First-principles data

## Li₄SiGeS₆ (Cm, monoclinic), +3% biaxial strain in the (001) plane, other dimensions held
DFT-HSE06 results
calculated Eg: 2.4 eV